Calculated properties

Crystal; Space group; System; Method; Remark; Result
Hg₂ZnMgS₄; Cm; -; HISS; -; volume per atom 23.2 Å^3/atom
In3Al2Sb2As3; R3m; -; DFT (r2SCAN); -; "lattice parameter a 4.331 angstrom; unit-cell edge length c 53.15 angstrom; density ρ 5.000 g/cc; mean distance to the closest neighbouring atom 2.597 angstrom; smallest first-neighbour distance of antimony 2.657 angstrom; maximum first-shell Sb–neighbour separation r_max 2.834 angstrom"
PtMo₂HfS₈; C2/m; -; DFT (PBEsol); -; K0 49 GPa
K₂RbBr₃; P3̄m1; keeping the RbK₂I₃ lattice; GW (G0W0 from HSE06); -; computed E_gap 7.08 eV
In₅P₃AsSb; Cm; (001)-plane biaxial strain: +1.5%; DFT (PBEsol); -; lowest zone-center optical phonon frequency (negative if imaginary) 41.67 cm^-1
W₃Ta₂Nb; Cmm2; -; r2SCAN+SOC; -; ΔEf -0.02 eV/atom
HfZrMoRh; F-43m; -; hybrid DFT (HSE06); -; "electronic density of states near the Fermi level (within about 0.2 eV) 0.499 states/eV per atom; ⟨vF⟩ 5.804 10⁵ m/s; G_VRH 83.45 GPa; polycrystalline Young's modulus (Hill) 216.9 GPa; elastic stiffness constant C11 352.4 GPa; elastic stiffness constant C12 94.70 GPa"
ZrLaBa₂O₆; C2/m; ε_[010] = -1.6%, uniaxial; DFT (r2SCAN); -; "electronic density of states near the Fermi level (within about 0.2 eV) 1.027 states/eV per atom; E_strained − E_unstrained 1.660 meV per atom; longitudinal stress in uniaxial tension (+) or compression (−) -2.087 GPa"
AgCa₂LiCl₆; R3; -; PET-MAD-S 1.6 (machine-learned potential); without LO-TO splitting; highest optical phonon frequency at Γ 257 cm^-1
AgCu2Al4; I4/mmm; -; MACE-MPA-0 (machine-learned potential); -; K0 88 GPa
Bi₂Ga₂Fr₂O; C2/m; -; PET-MAD-S 1.6 (machine-learned potential); -; volume per atom 33.9 Å^3/atom
NiSrF₆; R3̄m; -; hybrid DFT (HSE06); -; computed E_gap 3.75 eV